DFT results

[r2SCAN on r2SCAN+rVV10 geometries] adsorbate-free Si(100) with buckled Si-Si dimers in a p(2×2) arrangement, reacted HCl (split into Cl (on Si) and H (on Si)), surface coverage 0.85 nm⁻² (remark: other products may be lower): adsorption-induced vacuum level shift ΔE_vac (relative to the surface without adsorbate) = 0.07 eV
[r2SCAN on r2SCAN+rVV10 geometries] hydroxylated α-cristobalite SiO₂(101) (single silanols, 4.9 OH/nm²), adsorbed product of the step O-SiH2(NEt2)* + H → O-SiH2* + HNEt2 (earlier: SiH2(NEt2)2 binds at O-H and loses NEt2 as HNEt2), surface coverage 0.61 nm⁻² (remark: the product may have lower forms): adsorption-induced vacuum level shift ΔE_vac (relative to the surface without adsorbate) = -0.17 eV